First-principles data

Co(tmeda)(C2H4)Cl adsorbed on Al/Co-terminated CoAl(110), tmeda: tetramethylethylenediamine by rev-vdW-DF2 (remark: a pose with a barely broken bond is lower; some starts fell apart, so it may be short-lived) → shortest bond from adsorbate Cl to surface Co 2.34 Å, shortest bond from adsorbate Cl to surface Al 2.65 Å, longest C-H bond length within the adsorbate 1.16 Å, Co-C bond length within the adsorbate 2.04 Å, longest C-C bond length within the adsorbate 1.52 Å, Co-H bond length within the adsorbate 1.74 Å